gaseous NiCl2(NMe3)⁻, doublet, anion of: dichloro(trimethylamine)nickel
functional: ωB97X-D3(BJ)
length of the shortest bond between central Ni and ligand Cl: 2.234 Å
center-to-ligand d$_{max}$(Ni–Cl): 2.257 Å
r(Ni-N): 2.133 Å
Cl–Ni–Cl interatomic angle: 155 deg
minimum bond angle θ(Cl–Ni–N): 99 deg
largest chlorine–nickel–nitrogen bond angle: 106 deg

gaseous NiCl2(NHMe2)⁻, doublet, anion of: dichloro(dimethylamine)nickel
functional: ωB97X-D3(BJ)
length of the shortest bond between central Ni and ligand Cl: 2.234 Å
center-to-ligand d$_{max}$(Ni–Cl): 2.252 Å
r(Ni-N): 2.101 Å
Cl–Ni–Cl interatomic angle: 163 deg
minimum bond angle θ(Cl–Ni–N): 95 deg
largest chlorine–nickel–nitrogen bond angle: 102 deg